Simulation summary

reaction intermediate for oxidation of the Si-Ge bond in Si(GeH3)(OH)2-GeH3 (SiGe cluster) by aqueous H2SO5, 3 further explicit waters, etchant at 1 mol/L, its parts already together, multistep oxidation; at this point: adduct by ωB97M-V/SMD//B3LYP-D4 -> WBI of the Si–Ge bond to the leaving group 0.91, IAO partial charge of the central Si 1.11 e, IAO-derived partial atomic charge on the Ge being displaced 0.17 e
second transition state (TS2) of Si–Ge bond oxidation by the HO2⁻ anion in water, Si(OH)3–Ge(GeH3)3 SiGe model cluster, 3 further explicit waters, etchant at 1 mol/L, multistep oxidation; at this point: Ge-O forms, Si-Ge breaks, O-O breaks and H transfer by ωB97M-V/SMD//B3LYP-D4 -> WBI of the Si–Ge bond to the leaving group 0.51, IAO partial charge of the central Si 1.71 e, IAO-derived partial atomic charge on the Ge being displaced -0.24 e
first transition state for cleavage of the Si–Ge bond in the SiGe cluster model Si(OH)3-Ge(GeH3)3 by HF2⁻ in aqueous solution, 3 further explicit waters, etchant at 1 mol/L, associative path; at this point: Si-F forms by ωB97M-V/SMD//B3LYP-D4 -> WBI of the Si–Ge bond to the leaving group 0.85, IAO partial charge of the central Si 1.60 e, IAO-derived partial atomic charge on the Ge being displaced -0.21 e, Wiberg bond index (WBI) for the incipient Si–F bond 0.18
intermediate in the aqueous oxidation of the Si-Ge bond of Si(OH)3-GeH3 (a cluster model of SiGe) by H2O2 with HCl, 3 further explicit waters, etchant at 1 mol/L, its parts already together, multistep oxidation; at this point: adduct by ωB97M-V/SMD//B3LYP-D4 -> WBI of the Si–Ge bond to the leaving group 0.87, IAO partial charge of the central Si 1.53 e, IAO-derived partial atomic charge on the Ge being displaced 0.14 e
TS2 structure for aqueous-phase Si–Ge scission of Si(GeH3)(OH)2-GeH3 (a molecular model of SiGe) by the OH⁻ anion, 2 further explicit waters, etchant at 1 mol/L, associative path; at this point: Si-Ge breaks by ωB97M-V/SMD//B3LYP-D4 -> WBI of the Si–Ge bond to the leaving group 0.36, IAO partial charge of the central Si 1.44 e, IAO-derived partial atomic charge on the Ge being displaced -0.26 e
the first intermediate in the aqueous cleavage of the Si-Ge bond of Si(GeH3)(OH)2-GeH3 (a cluster model of SiGe) by water, 4 further explicit waters, in pure water, associative path; at this point: adduct by ωB97M-V/SMD//B3LYP-D4 -> WBI of the Si–Ge bond to the leaving group 0.76, IAO partial charge of the central Si 1.25 e, IAO-derived partial atomic charge on the Ge being displaced 0.00 e
aqueous Si(OH)-Ge at a corner of a ten-atom cage cut from silicon and capped with H, as on a (111) face, with Si elsewhere, prior to attack on the bond marked by the dash by ωB97M-V/SMD//B3LYP-D4 -> WBI of the Si–Ge bond to the leaving group 0.96, IAO partial charge of the central Si 0.59 e, IAO-derived partial atomic charge on the Ge being displaced 0.07 e, highest occupied orbital eigenvalue εH -9.025 eV, LUMO level (possibly a diffuse orbital) 0.227 eV
first intermediate in the aqueous cleavage of the Si-Ge bond of SiH-Ge at a corner of a ten-atom cage cut from silicon and capped with H, as on a (111) face, with Si elsewhere (a cluster model of SiGe) by HF, 3 further explicit waters, etchant at 1 mol/L, associative path; at this point: adduct by ωB97M-V/SMD//B3LYP-D4 -> WBI of the Si–Ge bond to the leaving group 0.68, IAO partial charge of the central Si 0.46 e, IAO-derived partial atomic charge on the Ge being displaced -0.13 e, Si-F WBO (newly formed bond) 0.31